Calculated properties

compound; symmetry; system; functional; remark; result
rhombohedral GaInO₄Zn; #160; B_O, ordered cell, (3 Ga, 1 Zn) environment of the O site, charge +3, B off-site relaxation like a vacancy–interstitial pair, without free-carrier scattering, defect density 1e20 cm⁻³, directional average; r2SCAN + T-matrix and Boltzmann transport; "this method missed its lab check on dopants that give free carriers; the defect's scattering is probably a little low; the real, disordered material conducts heat much less well; its structure depends on the supercell's size"; "κ_lat at 300 K with boundary scattering (L = 20 nm) 3.85 W/m·K; κ_lat at 300 K with boundary scattering (L = 100 nm) 5.73 W/m·K; κ_lat at 300 K with boundary scattering (L = 1000 nm) 9.03 W/m·K"
AB-type Pt-on-Pt(111) thermal ALD (A = Pt(acac)2, B = B₂H₆); -; doses: 10 Pa for 2 s then 100 Pa for 10 s, with 5 s purges, acac: acetylacetonate; a mean-field microkinetic model on optB88-vdW//rev-vdW-DF2 (worse than guessing on published processes); "this model missed its lab check; the model has no sink for the precursor's carbon, so any that stays limits growth; saturation is unsure, as dense layers rebuild the surface; no growth of Pt, with solid B13C2 favoured; that may be false, as this functional puts deposition too far uphill"; net growth per cycle (GPC) of Pt at 100 °C 0.00 atoms/nm²
non-crystalline Zn₂SiO₄; -; reaction Zn-O + H2 → Zn-H + H-O of one molecule with one Zn-O bond, for the bond that gave the lowest TS in the search; r2SCAN+rVV10; "barely checked against measurements; a learned potential made the glass; probably about 0.2 eV too low, to judge by coupled cluster on molecules; the search is unsure in glasses with a metal; reducing the cations instead may be far more favourable; the attacked bond doesn't fully break; a higher saddle may lie on the way"; activation energy relative to the molecule's lowest-energy state next to the bond 0.28 eV
reactant adduct in the vapor-phase ligand-exchange step SiF₃CH₃ + Al(CH₃)₃ → SiF₂(CH₃)₂ + Al(CH₃)₂F; -; singlet state; ωB97X-D3(BJ); -; "S − ΣS(free reactants) at 298 K, 1 bar -142.4 J/(mol K); sum of Hirshfeld atomic charges Σq over the fragment from reactant 1 0.18 e"
h-BN; P63/mmc; C on N's site next to Si on B's site, at the measured lattice, charge +1, spin 1/2, about Cs symmetry, nucleus: B with 3 N at 1.44 to 1.46 Å, 2.79 Å from the atom with the most spin; HSE06; in a test radical the isotropic part was over 25% off the all-electron value; "A(¹¹B) principal value (smallest in magnitude) -0.49 MHz; ¹¹B principal hyperfine component A2 (intermediate in magnitude) -1.82 MHz; boron-11 HFC principal value (largest in magnitude) -2.63 MHz; core-polarization contribution to the ¹¹B isotropic hyperfine coupling constant -0.85 MHz"
adsorbed HCOOH splitting into adsorbed HCO and OH on Rh(211) predosed with 1.7 (Cp) per nm²; -; 1.78 nm² surface supercell; optB88-vdW//rev-vdW-DF2; "the same calculation in rev-vdW-DF2 missed its lab check on clean surfaces' barriers; the search may have missed a lower arrangement of the layer; the clean surface's cell may differ in width"; change in transition-state energy from the clean surface, with both energies relative to the gas -0.03 eV
Al vacancy near the Si₃N₄/Al₀.₂₅Ga₀.₇₅N interface, polar faces of Al₀.₂₅Ga₀.₇₅N; -; depth 3.9 Å in Al₀.₂₅Ga₀.₇₅N, interface 2 = N-polar (0001̄) Al₀.₂₅Ga₀.₇₅N meeting Si₃N₄, 4 N nearest neighbours; HSE06; "one site in one model; a nearby site is lower; a lower state of another sort isn't counted; the defect moves or rebonds away from this site; not converged with the cell's size; this method missed its lab check"; U_eff (q = -2) 0.24 eV
monoclinic O₂Zr; -; (N_O–Hf_Zr) defect complex, charge 0, spin 1/2, on the O site with 3 Zr at a mean 2.09 Å, about C1 symmetry, nucleus: Zr with 6 O at 2.04 to 2.27 Å and 1 N at 2.20 Å, 2.2 Å from the atom with the most spin; DD-PBE0 on HSE06 geometries; "this charge is never the stable one; the isotropic part is numerically unsure by about 3 MHz; the isotropic part lacks core polarization"; ⁹¹Zr Fermi contact term A_iso 9.37 MHz
bare Ta(110) slab; -; "surface Ta atom (bonded to 10 Ta, and to N of the adsorbate; 0.3 Å above the adsorbate-free surface's top heavy atom; one of 2 alike) beside intact adsorbed SiMe2(NMe2)2, adsorbate coverage of 0.81 per nm²"; r2SCAN+rVV10; at best metastable, as a reacted form is lower; "min. Ta-Ta bond distance 2.83 Å; upper end of the Ta–Ta bond-length range 3.42 Å; r(Ta_surf–N_ads) 2.38 Å"
the gas-phase dissociative ionization e⁻ + BMe2(NiPr2) → BMe(NiPr2) + CH3⁺ + 2 e⁻; -; -; r2SCAN-D4//ωB97X-D3(BJ); not checked against measurements; thermochemical threshold at 0 K 13.99 eV
hydroxylated monoclinic HfO₂(001), with 7.6 bridging OH per nm²; -; "reaction O-H* + O-Zr(NMe2)3* → (O)2Zr(NMe2)2* + HNMe2 (later ligand exchange; following O-H* + Zr(NMe2)4 → O-Zr(NMe2)3* + HNMe2; the grafted Zr is bonded to two O and one OH of the surface), 1.06 nm² surface cell"; HSE06-D3(BJ)//r2SCAN+rVV10; r2SCAN+rVV10 missed its lab check on barriers; "energy barrier 0.47 eV; transition-state energy relative to the adsorbed products 1.23 eV; overall barrier for reaction and desorption, taken as the largest uphill energy difference from any earlier to any later state 1.21 eV"
hexagonal CSi; #186; O substituting for C at the C core of an intrinsic (vacancy-type) Frank partial, polytype 4H, Burgers vector b = 1/4[0001], line sense ⟨11-20⟩, fault lying in (0001), best core structure located, defects 12.3 Å apart along the core; r2SCAN; this method missed its lab check in Si; "Eb to the dislocation (Eb > 0 attractive), EF at midgap, q_core = +1, q_bulk = +2 2.41 eV; dislocation binding energy of the defect with charge +2, positive if attractive 1.27 eV; dislocation binding energy of the defect with charge +1, positive if attractive 2.81 eV; dislocation binding energy of the defect with charge 0, positive if attractive 3.56 eV"
a Si dangling bond (backed by three C) with added S near the interface of SiO2 on the polar faces of 4H-SiC; -; 0.8 Å into the 4H-SiC from interface 1, the Si face, (0001), of 4H-SiC against SiO2; r2SCAN; "one site in one model; a lower structure may be missing; the passivant also bonds to other atoms; its rebonding leaves an atom further out short of a bond; the same calculation in HSE06 missed its lab check"; E(0/-1) − EV in terms of the 4H-SiC valence band edge 1.01 eV
β phase of the c(4×4) reconstruction of clean AlAs(001); -; reaction Si2H6(g) → SiH3* + SiH3* (dissociative adsorption) at the two atoms of one dimer (bare As and bare As), middle dimer of its block, 1.28 nm² cell; rev-vdW-DF2//r2SCAN+rVV10; "not checked against measurements; other bonds change too"; reaction energy relative to the separated reactants 0.56 eV
cubic Y2O3; Ia-3; Ge on Y's site next to interstitial H, charge -1, spin 1/2, on the Y site with 6 O at a mean 2.28 Å, about C1 symmetry, nucleus: O with 3 Y at 2.19 to 2.21 Å, 3.01 Å from the atom with the most spin; PBEsol on HSE06 geometries; this charge is never the stable one; "isotropic part of the ¹⁷O hyperfine tensor -6.92 MHz; ¹⁷O anisotropic HFCC A_aniso (A∥ = A_iso + 2A_aniso) -2.40 MHz; ¹⁷O quadrupolar coupling constant CQ -0.62 MHz; net spin within the atom's Voronoi cell 0.018 electrons"
amorphous indium-gallium oxide (2:1 In:Ga); -; "Ga atom (bonded to 4 O; 2.90 Å from the defect) at interstitial H (charge -1; as a hydroxyl; nearest metals In at 2.6 Å, In at 2.6 Å, Ga at 2.8 Å, Ga at 2.9 Å and In at 2.9 Å)"; LAK on r2SCAN geometries; "such values missed their lab check; a learned potential made the glass; it may ionize in a larger cell; metals trap two of the electrons, and in HSE06 such forms are almost never as stable as charge +1; includes a lasting rearrangement of the glass"; ⁷¹Ga NMR quadrupolar coupling parameter C_Q 26.2 MHz
adsorbed SiF on the (100) surface of iridium; -; 1.19 nm² surface supercell; r2SCAN+rVV10//rev-vdW-DF2; -; "ΔEf per adsorbate at θ = 0.8 nm⁻² (ref. HF(g), SiH₄(g), H₂(g)) -4.55 eV; ΔEf per adsorbate at θ = 5.0 nm⁻² (ref. HF(g), SiH₄(g), H₂(g)) -4.66 eV; ΔEf per adsorbate at θ = 7.6 nm⁻² (ref. HF(g), SiH₄(g), H₂(g)) -4.51 eV; ΔEf per adsorbate at θ = 8.4 nm⁻² (ref. HF(g), SiH₄(g), H₂(g)) -4.35 eV; ΔEf per adsorbate at θ = 10.1 nm⁻² (ref. HF(g), SiH₄(g), H₂(g)) -4.08 eV; ΔEf per adsorbate at θ = 10.9 nm⁻² (ref. HF(g), SiH₄(g), H₂(g)) -3.89 eV"
amorphous indium gallium zinc oxide with an atomic ratio of In:Ga:Zn = 3:1:2; -; "O atom (of a hydroxyl; neighbours Ga at 1.92 Å (which has 4 O), Zn at 2.21 Å (3 O), In at 2.23 Å (6 O); H at 1.007 Å; 1.01 Å from the defect) at interstitial H (charge -1; as a hydroxyl; nearest metals Ga at 2.3 Å, Zn at 2.6 Å, In at 2.7 Å, Ga at 2.8 Å and In at 2.8 Å)"; r2SCAN; "such values missed their lab check; a learned potential made the glass; it may ionize in a larger cell; metals trap two of the electrons, and in HSE06 such forms are almost never as stable as charge +1; the sign means little, as η is near 1"; "¹⁷O NMR quadrupolar coupling parameter C_Q 3.81 MHz; EFG tensor asymmetry 0.95"
electron-impact appearance of ZrCl₃⁺ from gaseous ZrCl₃(hmds), with neutral hmds and 2 e⁻ as co-products; -; hmds: bis(trimethylsilyl)amido; PBE0-D3(BJ)//ωB97X-D3(BJ); not checked against measurements; thermochemical threshold at 0 K 12.39 eV
amorphous indium-gallium oxide (1:5 In:Ga); -; "O atom (bonded to 1 In and 2 Ga; 3.77 Å from the defect) at an O vacancy (charge 0; the missing O was bonded to 1 In and 2 Ga; nearest metals In at 1.4 Å, Ga at 1.5 Å, Ga at 2.5 Å, In at 3.4 Å and Ga at 3.6 Å)"; LAK on r2SCAN geometries; "such values missed their lab check; a learned potential made the glass"; ¹⁷O NMR quadrupolar coupling parameter C_Q 4.10 MHz
rutile TiO2 with 1 La for Ti and 1 interstitial Li in 16 formula units; -; lowest arrangement found, stress-free, space group P1, the ideal rutile cell's axes a ≤ b; LDA; "the same calculation in r2SCAN+rVV10 missed its lab check; the rutile cell is partly reconstructed; the rutile cell can't hold a distortion that may lower it; undoped rutile TiO2 comes out much too soft"; "frequency of the soft mode polarized along a 117 cm⁻¹; soft-mode wavenumber along b 142 cm⁻¹; soft TO mode frequency for E ∥ c 82 cm⁻¹; a-axis soft-mode contribution normalized to the a-axis ionic dielectric constant 0.12; soft-mode fraction of the ionic dielectric constant along b 0.14; soft-mode share of the c-axis lattice permittivity 0.15"
cubic CdTe; -; Ge_Cd, spin state with total moment 0 μB for defect charge +2 and 1 μB for defect charge +1; HSE06 + one-dimensional multiphonon theory; "from an extrapolated curve; other routes probably dominate; such values missed their lab check badly, and real capture can be far faster"; "electron-capture cross section of the +2 charge state at 300 K, direct multiphonon process 2.3e-16 cm²; electron-capture cross section of the +2 charge state at 150 K, direct multiphonon process 1.6e-18 cm²; electron-capture cross section of the +2 charge state at 450 K, direct multiphonon process 2e-15 cm²; electron capture coefficient Cn at 300 K by direct multiphonon capture, initial charge state +2 8.6e-09 cm³/s; activation energy of the electron capture cross-section near 300 K, charge state +2 0.16 eV"
N vacancy near the interface of SiO₂ on Si₃N₄; -; 0.7 Å into the a-Si₃N₄ from interface 1; HSE06; "one site in one model; shallow levels aren't counted; the defect moves or rebonds away from this site"; "lowest-formation-energy charge state with the Fermi level at the valence band edge of amorphous Si₃N₄ 1 e; most stable charge state when EF lies at the CBM of a-Si₃N₄ -1 e"
surface-hydroxylated α-Al₂O₃(0001) with bridge-bonded OH at an areal density of 15.3 nm⁻²; -; "band of the skeletal bend at C bonded to O and Ru (mixed with the skeletal bend at Ru bonded to six C and O; the higher in wavenumber of 2 such; one mode per cell) at the reacting site after the step Ru(chd)(CO)3 → Ru(chd)(CO)2* + CO (chd = 1,3-cyclohexadiene), 1.4 nm² supercell"; r2SCAN+rVV10; "not checked against measurements; the product may have lower forms; less sure, as it couples to atoms that were held"; IR band intensity per simulation cell (electric field along the surface normal) 9.3 km/mol
gas-phase ligand exchange Co(acac)2 + Si2H6 → CoH(acac) + CH3C(O)CHC(CH3)OSiH2SiH3; -; acac: acetylacetonate; r2SCAN-D4//ωB97X-D3(BJ); not checked against measurements; enthalpy change from reactants to products at 298 K 163.6 kJ mol⁻¹
hexagonal La₂O₃; -; (N_O–N_O) defect complex, charge state -1, total spin 1/2, on two O sites coordinated by 6 and 4 La atoms at average distances of 2.73 and 2.39 Å respectively, approximate point group Cs; PBEsol on HSE06 geometries; this charge is never the stable one; "total spin population on the La atoms 0.05 electrons; total spin population on the N atoms 0.86 electrons; total spin population on the O atoms 0.09 electrons"
diamond-cubic Ge; -; (S_Ge–P_Ge) defect complex, at the measured lattice, charge +1, C3v symmetry, local vibrational mode: the 2nd highest of 2, 2-fold degenerate; r2SCAN; -; vibrational isotope shift Δν in the harmonic approximation with the defect's S changed from ³²S to ³⁴S -5.6 cm⁻¹
Si(100)-(2×1), with one H on each dimer atom; -; band of the antisymmetric deformation of CH3 bonded to C (2 modes per cell) at the reacting site after the step Si-H* + Si(nPr)(OMe)3 → Si-Si(nPr)(OMe)2* + MeOH, 1.2 nm² cell; r2SCAN+rVV10; "not checked against measurements; the product may have lower forms"; IR band intensity per simulation cell (electric field along the surface normal) 3.3 km/mol
amorphous indium gallium zinc oxide with an atomic ratio of In:Ga:Zn = 2:1:2; -; "Zn atom (bonded to 5 O; to 4 O without the defect; 2.69 Å from the defect) at interstitial H (charge -1; as a hydroxyl; nearest metals In at 2.7 Å, Zn at 2.7 Å, Zn at 2.7 Å, Ga at 2.9 Å and Zn at 3.0 Å)"; HSE06 on r2SCAN geometries; "such values missed their lab check; a learned potential made the glass; metals trap two of the electrons, and in HSE06 such forms are almost never as stable as charge +1; includes a lasting rearrangement of the glass"; ⁶⁷Zn NMR quadrupolar coupling parameter C_Q -19.0 MHz
B1 PbS; -; Bi_Pb; DD-RSH-CAM; "a further charge may be stable; this method missed its lab check"; "upper limit of the stable charge-state range 1 e; lower end of the stable charge-state range 0.00 e"
crystalline FeMn₂(CO)₁₄; -; molecular solid crystallizing in C2/m, primitive cell containing 2 formula units; rev-vdW-DF2; "this method missed its lab check on differences between like compounds; this functional's sublimation energies depend on the pseudopotentials"; "static sublimation energy without vibrational contributions 106.2 kJ mol⁻¹; molar sublimation enthalpy Δ_subH_m(298 K) 101.4 kJ mol⁻¹; cohesive energy of the crystal relative to unrelaxed molecules 110.8 kJ mol⁻¹; single-molecule energy change on optimisation in vacuo from the solid-state geometry -4.6 kJ mol⁻¹"
otherwise clean (112̄0)-oriented GaN surface; -; "reaction N2H4(g) + C2H5* → N2H3* + C2H6(g) (exchange with a surface group; the molecule's H atom bonds to the surface group's C atom, and the rest of the molecule stays on the surface) at a surface Ga atom, next to an H-covered N atom, in-plane cell area 1.14 nm²"; transition-state theory on HSE06-D3(BJ)//r2SCAN+rVV10; not checked against measurements; "log10 k_ads→TS (k in s⁻¹) at 700 °C 4.8; log10 k_ads→TS (k in s⁻¹) at 900 °C 6.3; log10 k_ads→TS (k in s⁻¹) at 1100 °C 7.3"